{"formula": "low-density a-InGaZnO4 (ρ = 5.53 g/cm³)", "case": "O atom (bonded to 1 Ga and 2 Zn; 3.20 Å from the defect) at an O vacancy holding one H (charge -1; as H on metal; the missing O was bonded to 1 Ga and 2 Zn; nearest metals Zn at 1.8 Å, Zn at 2.5 Å, Ga at 2.7 Å, Zn at 3.4 Å and Ga at 3.8 Å)", "xc": "HSE06 on r2SCAN geometries", "remark": "such values missed their lab check; a learned potential made the glass; metals trap two of the electrons, and in HSE06 such forms are almost never as stable as charge +1", "C_Q (e²qQ/h) of ¹⁷O [MHz]": 5.48}